Simulation summary

unsupported 4-cation-layer ZrO2 (001) slab cleaved from the tetragonal P42/nmc phase, indexed to lattice parameters 3.6, 3.6 and 5.2 Å, clean slab with relaxed in-plane lattice vectors, areas of the bulk-truncated slab / LDA on r2SCAN+rVV10 geometries (remark: not checked against measurements; the film left that phase as it relaxed, and what it became depends on the search) / slab energy in excess of the bulk crystal divided by the total area of both surfaces: 1.170 J/m2 / total energy relative to the bulk m-phase (P21/c): 526.7 meV per cation / absolute electrostatic potential energy difference between the vacuum regions on either side of the slab: 0.00 eV